Simulation summary

- MgO, Re-on-Mg substitution (Re$_{Mg}$), total spin moment of 1 μB in the 0 charge state and 0 μB in the -1 charge state: DD-r2SCAN (remark: such values missed their lab check) vertical PL energy, conduction band electron captured by the defect at q = 0 0.62 eV, vertical photoionisation energy for electron release from charge state -1 3.10 eV, vertical emission energy for radiative hole capture at charge state -1 5.52 eV, vertical valence-band-to-defect transition energy, initial charge 0 8.00 eV
- gaseous BCl2(hmds)⁺, doublet, cation of: (bis(trimethylsilyl)amino)dichloroborane: ωB97X-D3(BJ) E$_{ZPE}$ 6.460 eV
- hydrogenated amorphous silicon, with 10% H (modelled as H12Si108), reaction Si-H + HBr → Si-Br + H2 of one molecule with one Si-H bond, at one 1.5 Å bond picked as typical, with the attacked Si bonded to 2 H and 2 Si, and the leaving H to 1 Si: PBE0-D3(BJ) on r2SCAN+rVV10 geometries (remark: the same calculation in r2SCAN+rVV10 missed its lab check on reaction energies; a learned potential made the glass; some cells of the glass have a lower form; the molecule splits at another bond first) ΔE$_{rxn}$ (vs. free molecule + empty glass, by-product removed to the gas phase, negative = favourable) -0.42 eV
- zinc-blende AlP (F-43m), Te on P's site, in the growth that favours it most, with chemical potentials relative to the elements of -0.95 eV for Te and -1.49 eV for P: r2SCAN with HSE06 band edges + a hydrogenic model with r2SCAN's band mass (remark: not checked against measurements) energy of formation for net charge 0 with the electron chemical potential at the VBM 1.15 eV
- SiO$_{2}$ (amorphous, dried, strained and exposed Si, free OH: 1.4/nm²), N atom (bonded to 2 C and Ta; one of 3 alike) of intact adsorbed Ta(NMe2)5, adsorbed at an areal density of 0.69/nm²: PBEsol ΔSCF on r2SCAN+rVV10 geometries (remark: its lab check passed, but had no case like this; one small patch, and a learned potential made the glass; the surface is metastable, as it has a lower form; at best metastable, as a reacted form is lower) E$_{B}$(N 1s) (adsorbate-free surface E$_{vac}$ = 0, calibrated to one experimental line) 404.49 eV
- bare tetragonal SrTiO3(001), TiO2-ended, ordered monolayer of the amine C4H11N (R-NH2 → RNH2*, R = butyl), 4.95 molecules per nm², 3 per cell: optB88-vdW on rev-vdW-DF2 geometries (remark: this kind of calculation missed its lab check; such changes were mostly too negative) work function change upon coating (vacuum level shift, no band bending) -2.86 eV
- C (Fd-3m), As on C's site at the intrinsic stacking fault on (111), charge 0, with its carrier, as in a heavily doped crystal: r2SCAN (VASP) (remark: not checked against measurements) segregation energy at the site closest to the fault plane (negative = bound) -0.253 eV
- gas-phase dissociative electron attachment e⁻ + MnEt(CO)5 → Mn(CO)5 + C2H5⁻: B2GP-PLYP-D3(BJ)//ωB97X-D3(BJ) (remark: not checked against measurements) thermochemical threshold at 0 K 1.87 eV
- zinc-blende GaP (F-43m), Zn on Ga's site next to a vacancy of P, charge +1, spin 1/2, about C3v symmetry, nucleus: Ga with 4 P at 2.36 to 2.39 Å, 3.7 Å from the atom with the most spin, mean of 3 alike: PBEsol on HSE06 geometries (remark: this charge is never the stable one; the isotropic part lacks core polarization) ⁶⁹Ga isotropic hyperfine coupling 21.1 MHz, anisotropic part (A∥ − a$_{iso}$)/2 of the ⁶⁹Ga hyperfine interaction 1.93 MHz
- H$_{2}$ on the (111) surface of iridium precovered with 5.8 nitrogen atoms per nm², slab cell with a surface area of 1.03 nm²: RPBE//rev-vdW-DF2 (remark: the same calculation in rev-vdW-DF2 missed its lab check on clean surfaces; a stray imaginary mode, so a lower structure may lie near) surface binding energy of the adsorbate, E$_{b}$ (negative if bound) 0.04 eV, ΔE$_{ads}$ relative to the clean surface (positive = weaker adsorption) 0.02 eV
- GaAs, H interstitial defect complexed with a Ga-site vacancy (H$_{i}$–V$_{Ga}$), total spin moment of 1 μB in the -1 charge state and 0 μB in the -2 charge state: HISS (remark: such values missed their lab check) vertical PL energy, conduction band electron captured by the defect at q = -1 0.68 eV, vertical photoionisation energy for electron release from charge state -2 1.29 eV, vertical emission energy for radiative hole capture at charge state -2 0.43 eV, vertical valence-band-to-defect transition energy, initial charge -1 1.04 eV
- F-43m CdTe containing 4.5×10²⁰ cm⁻³ of P_Te defects (3.12% of Te sites), ordered doping with neutral centers, lattice parameters constrained to undoped r2SCAN+rVV10 values, excluding spin-orbit coupling: HSE06 on r2SCAN geometries (remark: not checked against measurements) Fermi-surface band velocity as a fraction of the undoped band's, corrected for folding by the dopant superlattice 0.99, retained spectral weight (unfolded band, Fermi surface) 95 %, projection of the band onto P atoms at the Fermi surface 4.5 %, projected weight of the undoped band on the atom to be replaced, at the Fermi surface 2.7 %
- an N vacancy with added H near the interface of SiO2 on the polar faces of GaN, 1.3 Å into the GaN from interface 1, the Ga face, (0001), of GaN against SiO2: r2SCAN (remark: one site in one model; its depth differs with its charge; this method missed its lab check) gallium-hydrogen bond length, charge state +2 1.517 angstrom, harmonic ν(Ga-H) at charge state +2 2154 cm^-1, anharmonic Ga–H stretching frequency, charge state +2 2102 cm^-1, harmonic Ga–²H stretching frequency, charge state +2 1535 cm^-1, Ga-D local vibrational mode (LVM) frequency with anharmonic correction, charge state +2 1508 cm^-1
- wurtzite GaN (P63mc), K on Ga's site, charge +1, spin 3/2, about Cs symmetry, nucleus: Ga with 4 N at 1.93 to 1.95 Å, 1.95 Å from the atom with the most spin: r2SCAN on HSE06 geometries (remark: a state with opposed spins is lower; the ground state is unsure) ⁶⁹Ga quadrupole coupling constant 18.8 MHz, ∫(ρ↑ − ρ↓) dV over the atom's Voronoi cell -0.009 electrons
- gaseous Ti(GeH3)(NMe2)3, name: tris(dimethylamido)(germyl)titanium: binary-encounter-Bethe (BEB) theory on G0W0 levels//ωB97X-D3(BJ) (remark: not checked against measurements) total electron ionization cross section at 10 eV 1.12 Å², total electron ionization cross section at 12 eV 3.05 Å², total electron ionization cross section at 15 eV 6.96 Å², total electron ionization cross section at 20 eV 15.0 Å², total electron ionization cross section at 30 eV 26.0 Å², total electron ionization cross section at 50 eV 34.3 Å²
- cubic BAs (F$\bar{4}$3m), Ir-on-B substitution (Ir$_{B}$): r2SCAN (remark: the spin is unsure) number of unpaired electrons (q = +2) 0.0, number of unpaired electrons (q = +1) 1, number of unpaired electrons (q = 0) 0.0, number of unpaired electrons (q = -1) 1, μ_Ir in the PAW sphere at defect charge state q = +1 0.36 Bohr magnetons, μ_Ir in the PAW sphere at defect charge state q = -1 0.34 Bohr magnetons